Simulation summary

Task: estimate the PET-MAD-S 1.6 (machine-learned potential) result for monoclinic Cd2Cs2SnTe4 (No. 12).
Answer: atomic volume 38.7 Å³ per atom